Computed values

crystal, symmetry, functional, min. optical phonon freq. at Γ (imag. as negative) [1/cm]
Ta2W2CN3, P3m1, MACE-MPA-0 (machine-learned potential), 66.73